When the gas-phase ion-pair formation e⁻ + SnH3(NEt2) → SnH2(NEt2)⁺ + H⁻ + e⁻ is calculated with PBE0-D3(BJ)//ωB97X-D3(BJ) (remark: not checked against measurements), the Eth (thermochemical, 0 K) is 8.76 eV. When the gas-phase dissociative electron attachment e⁻ + BMe3(NCMe) → BMe2(NCMe)⁻ + CH3 (NCMe: acetonitrile) is calculated with CCSD(T)//ωB97X-D3(BJ) (remark: not checked against measurements), the Eth (thermochemical, 0 K) is 1.86 eV. We ran ωB97M-V//ωB97X-D3(BJ) on the gas-phase DI channel e⁻ + TaI₅ → 2e⁻ + TaI₄⁺ + I (remark: not checked against measurements) and found that its Eth (thermochemical, 0 K) is 8.55 eV. When the gas-phase ion-pair formation e⁻ + SeMe(vinyl) → Se(vinyl)⁻ + CH3⁺ + e⁻ is calculated with ωB97M-V//ωB97X-D3(BJ) (remark: not checked against measurements), the Eth (thermochemical, 0 K) is 10.30 eV. We ran PBE0-D3(BJ)//ωB97X-D3(BJ) on the gas-phase dissociative ionization e⁻ + Ta(NEtMe)2 → Ta(NEtMe) + NEtMe⁺ (rearranged) + 2 e⁻ (remark: not checked against measurements) and found that its Eth (thermochemical, 0 K) is 9.17 eV. We ran CCSD(T)//ωB97X-D3(BJ) on O⁺ fragment ion production via e⁻ + CoOI → CoI + O⁺ + 2e⁻ in the gas phase (remark: not checked against measurements) and found that its Eth (thermochemical, 0 K) is 17.91 eV. When the gas-phase dissociative ionization e⁻ + ZnH(SMe) → Zn(SMe)⁺ + H + 2 e⁻ is calculated with B2GP-PLYP-D3(BJ)//ωB97X-D3(BJ) (remark: not checked against measurements), the Eth (thermochemical, 0 K) is 10.95 eV. We ran B2GP-PLYP-D3(BJ)//ωB97X-D3(BJ) on the gas-phase ion-pair formation e⁻ + MoH(CO)3 → MoH(CO)2⁻ + CO⁺ + e⁻ (remark: not checked against measurements; a ground state's spin is unsure) and found that its Eth (thermochemical, 0 K) is 13.91 eV. We ran B2GP-PLYP-D3(BJ)//ωB97X-D3(BJ) on the electron-impact fragmentation of MoSF gas into the cation MoS⁺ and the atomic anion F⁻ (remark: not checked against measurements; spin-contaminated) and found that its Eth (thermochemical, 0 K) is 9.70 eV. When the dissociative attachment of a free electron to FeH₂(CO) (gas phase, products FeH(CO)⁻ and H) is calculated with CCSD(T)//ωB97X-D3(BJ) (remark: not checked against measurements; a large triples correction; a ground state's spin is unsure), the Eth (thermochemical, 0 K) is 0.80 eV. We ran B2GP-PLYP-D3(BJ)//ωB97X-D3(BJ) on the gas-phase dissociative ionization e⁻ + MoCl4I → MoCl4 + I⁺ + 2 e⁻ (remark: not checked against measurements; includes a large, rough spin-orbit shift) and found that its Eth (thermochemical, 0 K) is 11.25 eV. When the gas-phase dissociative ionization e⁻ + ScCl2(OEt) → ScCl2⁺ + OEt + 2 e⁻ is calculated with ωB97M-V//ωB97X-D3(BJ) (remark: not checked against measurements; a structure keeps a stray imaginary mode), the Eth (thermochemical, 0 K) is 12.13 eV. We ran CCSD(T)//ωB97X-D3(BJ) on the gas-phase ion-pair formation e⁻ + SbH2(NEtMe) → SbH(NEtMe)⁺ + H⁻ + e⁻ (remark: not checked against measurements) and found that its Eth (thermochemical, 0 K) is 8.47 eV. When the gas-phase dissociative electron attachment e⁻ + AlCl2(NHMe) → AlCl(NHMe) + Cl⁻ is calculated with PBE0-D3(BJ)//ωB97X-D3(BJ) (remark: not checked against measurements), the Eth (thermochemical, 0 K) is 1.44 eV. When the gas-phase dissociative ionization e⁻ + Htriaz → CH3CHNNNHCH(CH3)2⁺ + CH3 + 2 e⁻ (parent molecule: 1,3-diisopropyltriazene) is calculated with PBE0-D3(BJ)//ωB97X-D3(BJ), the Eth (thermochemical, 0 K) is 9.10 eV. We ran PBE0-D3(BJ)//ωB97X-D3(BJ) on Cl⁺ fragment ion production via e⁻ + SiClBr₃ → SiBr₃ + Cl⁺ + 2e⁻ in the gas phase (remark: not checked against measurements) and found that its Eth (thermochemical, 0 K) is 17.35 eV. When the electron-impact fragmentation of CBrI gas into the cation CI⁺ and the atomic anion Br⁻ is calculated with ωB97M-V//ωB97X-D3(BJ) (remark: not checked against measurements), the Eth (thermochemical, 0 K) is 8.00 eV. When the gas-phase dissociative electron attachment e⁻ + SiBr(OMe)2 → Si(OMe)2 + Br⁻ is calculated with CCSD(T)//ωB97X-D3(BJ) (remark: not checked against measurements), the Eth (thermochemical, 0 K) is -1.29 eV. When the gas-phase dissociative electron attachment e⁻ + IrCp(CO)(NMe3) → IrCp(NMe3)⁻ (rearranged) + CO is calculated with r2SCAN-D4//ωB97X-D3(BJ) (remark: not checked against measurements), the Eth (thermochemical, 0 K) is 2.84 eV. We ran ωB97M-V//ωB97X-D3(BJ) on the gas-phase dissociative electron attachment e⁻ + HfF(NMe2)2 → HfF(NMe2)⁻ + NMe2 (remark: not checked against measurements) and found that its Eth (thermochemical, 0 K) is 3.41 eV. We ran PBE0-D3(BJ)//ωB97X-D3(BJ) on the gas-phase dissociative ionization e⁻ + Cu(CO)3 → Cu(CO)2 + CO⁺ + 2 e⁻ (remark: not checked against measurements) and found that its Eth (thermochemical, 0 K) is 14.96 eV. We ran ωB97M-V//ωB97X-D3(BJ) on the gas-phase dissociative electron attachment e⁻ + RhOCl2 → RhCl2 + O⁻ (remark: not checked against measurements; unsure, as CCSD(T) disagrees) and found that its Eth (thermochemical, 0 K) is 1.65 eV. We ran B2GP-PLYP-D3(BJ)//ωB97X-D3(BJ) on the gas-phase dissociative ionization e⁻ + TeH(NEtMe) → Te(NEtMe) + H⁺ + 2 e⁻ (remark: not checked against measurements) and found that its Eth (thermochemical, 0 K) is 15.97 eV. When the gas-phase dissociative ionization e⁻ + SnH(OMe)2 → Sn(OMe)2⁺ (rearranged) + H + 2 e⁻ is calculated with ωB97M-V//ωB97X-D3(BJ) (remark: not checked against measurements), the Eth (thermochemical, 0 K) is 9.26 eV. When the electron-impact fragmentation of YCl₂I gas into the cation YCl₂⁺ and the atomic anion I⁻ is calculated with CCSD(T)//ωB97X-D3(BJ) (remark: not checked against measurements), the Eth (thermochemical, 0 K) is 7.52 eV. When the gas-phase dissociative ionization e⁻ + Htriaz → triaz⁺ + H + 2 e⁻ (parent molecule: 1,3-diisopropyltriazene, triaz: the neutral radical of the 1,3-diisopropyltriazenido ligand) is calculated with ωB97M-V//ωB97X-D3(BJ), the Eth (thermochemical, 0 K) is 10.50 eV. When the gas-phase ion-pair formation e⁻ + Si(CH2SiMe3)Cl3 → SiCl3⁻ + CH2SiMe3⁺ (rearranged) + e⁻ is calculated with r2SCAN-D4//ωB97X-D3(BJ) (remark: not checked against measurements), the Eth (thermochemical, 0 K) is 7.59 eV. We ran PBE0-D3(BJ)//ωB97X-D3(BJ) on the gas-phase dissociative ionization e⁻ + SnEt3Cl → SnEt3 + Cl⁺ + 2 e⁻ (remark: not checked against measurements) and found that its Eth (thermochemical, 0 K) is 17.22 eV. When the gas-phase dissociative ionization e⁻ + Ru(Me-amd)(CO)2 → Ru(CO)2⁺ + Me-amd + 2 e⁻ (Me-amd: N,N'-dimethylacetamidinato) is calculated with ωB97M-V//ωB97X-D3(BJ) (remark: not checked against measurements), the Eth (thermochemical, 0 K) is 11.22 eV. We ran PBE0-D3(BJ)//ωB97X-D3(BJ) on the EI fragmentation Zr(NH₂)₂ + e⁻ → [NH₂]⁺ + Zr(NH₂) + 2e⁻ (gas phase) (remark: not checked against measurements; a ground state's spin is unsure) and found that its Eth (thermochemical, 0 K) is 15.42 eV. When the gas-phase dissociative electron attachment e⁻ + HfCl3(NH2) → HfCl3⁻ + NH2 is calculated with B2GP-PLYP-D3(BJ)//ωB97X-D3(BJ) (remark: not checked against measurements), the Eth (thermochemical, 0 K) is 3.33 eV. We ran r2SCAN-D4//ωB97X-D3(BJ) on the gas-phase dissociative electron attachment e⁻ + AlMe2(NEtMe) → AlMe(NEtMe) + CH3⁻ (remark: not checked against measurements) and found that its Eth (thermochemical, 0 K) is 3.41 eV.